[DFT-LDA] Ni6Ge2Si (P-62m), (0001)-plane biaxial strain: -1%: mean density of states in a window of roughly ±0.2 eV centred on EF = 0.300 states/eV per atom
[r2SCAN meta-GGA] IrTi (Cmcm): mean density of states in a window of roughly ±0.2 eV centred on EF = 0.773 states/eV per atom
[r²SCAN+SOC] InZn2Pt (I-4m2): mean density of states in a window of roughly ±0.2 eV centred on EF = 0.160 states/eV per atom, ⟨vF⟩ = 11.82 10⁵ m/s
[GGA-PBEsol] ThSi2-type yttrium disilicide (I41/amd), +1.5% biaxial (001) strain at constant perpendicular cell length: mean density of states in a window of roughly ±0.2 eV centred on EF = 0.432 states/eV per atom, energy relative to the unstrained structure = 4.818 meV/atom, mean in-plane stress σ∥ (positive = tensile) = 2.796 GPa
[r²SCAN+SOC] WYbF6 (Fm-3m) (remark: doubtful: the average over energy may be far from the value at the Fermi level itself, and can even change the other way): mean density of states in a window of roughly ±0.2 eV centred on EF = 2.125 states/eV per atom
[GGA-PBEsol] AlPdTe4 (C2/m), (001)-plane biaxial strain: -0.8%: mean density of states in a window of roughly ±0.2 eV centred on EF = 0.468 states/eV per atom, energy relative to the unstrained structure = 0.896 meV/atom, mean in-plane stress σ∥ (positive = tensile) = -0.802 GPa
[M06-SX] ordered Sn0.25Si0.75 (P-6m2), uniaxial [0001] strain of +1%: mean density of states in a window of roughly ±0.2 eV centred on EF = 0.066 states/eV per atom
[r2SCAN meta-GGA] PdTi3 (I4/mmm) (remark: doubtful: the average over energy may be far from the value at the Fermi level itself, and can even change the other way): mean density of states in a window of roughly ±0.2 eV centred on EF = 1.442 states/eV per atom